DFT results

When cobalt phosphosulphide (#61) (element: P) is calculated with DFT (r2SCAN), the mean screening shift of P 2p3/2 is 0.29 eV.